Simulation summary

Task: estimate the rev-vdW-DF2 result for ordered Hf₀.₂₅Zr₀.₇₅I₂ (R3m).
Answer: mean electron effective mass 0.50 electron masses

Task: estimate the MACE-MPA-0 (machine-learned potential) result for Mg2PtAg (Fm-3m).
Answer: formation energy -0.6 eV per atom